{"formula": "thermal ALD of Ir on Ir(111) from IrH(PF3)4, then H2O2", "case": "doses: 10 Pa for 2 s then 100 Pa for 10 s, with 5 s purges", "xc": "a mean-field microkinetic model on r²SCAN+rVV10//rev-vdW-DF2 (worse than guessing on published processes)", "remark": "this model missed its lab check; self-limited growth; growth that counts as self-limited may still rise with the dose", "net growth per cycle (GPC) of Ir at 400 °C [atoms/nm²]": 0.67}